DFT results

CdInF3 in Pnma
functional: r²SCAN+rVV10
ρ$_{calc}$: 5.69 g/cc
signed distance to the hull of all other phases (positive above): 90 meV/atom
atomization energy per atom: 3.51 eV per atom

AsF$_5$ (arsenic pentafluoride) in P6$_3$/mmc
functional: rev-vdW-DF2
ρ$_{calc}$: 3.11 g/cc
signed distance to the hull of all other phases (positive above): -291 meV/atom

Zr4Pt13Au3 in Pmm2
functional: r2SCAN meta-GGA
ρ$_{calc}$: 17.66 g/cc
signed distance to the hull of all other phases (positive above): 19 meV/atom
atomization energy per atom: 6.20 eV per atom
electronic density of states at the Fermi level N(E$_F$): 0.19 per eV per atom

Ga1 N1 Sm1 in P4/nmm
functional: r2SCAN meta-GGA
ρ$_{calc}$: 7.95 g/cc
signed distance to the hull of all other phases (positive above): 85 meV/atom
electronic density of states at the Fermi level N(E$_F$): 0.24 per eV per atom

trigonal yttrium oxyfluoride
functional: r2SCAN meta-GGA
ρ$_{calc}$: 5.23 g/cc
signed distance to the hull of all other phases (positive above): -28 meV/atom
atomization energy per atom: 6.82 eV per atom
measured: density = 5.23 g/cm³ (rhombohedral, powder, X-ray density, X-ray diffraction)

Ag24 In7 Si1 in Pm$\bar{3}$m
functional: r2SCAN meta-GGA
ρ$_{calc}$: 9.78 g/cc
signed distance to the hull of all other phases (positive above): 45 meV/atom
atomization energy per atom: 2.83 eV per atom
electronic density of states at the Fermi level N(E$_F$): 0.32 per eV per atom

Ag1 Al1 Be1 Te3 in Cm
functional: r²SCAN+rVV10
ρ$_{calc}$: 5.32 g/cc
signed distance to the hull of all other phases (positive above): 30 meV/atom
atomization energy per atom: 3.44 eV per atom

Ti10Ga4Sn3 in Pmma
functional: r2SCAN meta-GGA
ρ$_{calc}$: 6.25 g/cc
signed distance to the hull of all other phases (positive above): 34 meV/atom
atomization energy per atom: 4.46 eV per atom
electronic density of states at the Fermi level N(E$_F$): 0.51 per eV per atom

Cl10 Hf1 W3 in C2/m
functional: r²SCAN+rVV10
ρ$_{calc}$: 4.75 g/cc
signed distance to the hull of all other phases (positive above): 8 meV/atom
atomization energy per atom: 4.57 eV per atom

K11CuSi12O12N12 in P1
functional: r²SCAN+rVV10
ρ$_{calc}$: 3.10 g/cc
signed distance to the hull of all other phases (positive above): 40 meV/atom
atomization energy per atom: 5.28 eV per atom

Ba16 O40 Os1 Ti1 W6 in P1
functional: r2SCAN meta-GGA
ρ$_{calc}$: 7.06 g/cc
signed distance to the hull of all other phases (positive above): 14 meV/atom
atomization energy per atom: 6.09 eV per atom

Lu2Te3 in Fddd
functional: r2SCAN meta-GGA
ρ$_{calc}$: 7.31 g/cc
atomization energy per atom: 4.65 eV per atom
measured: density = 7.8 g/cm³ (orthorhombic, 298 K)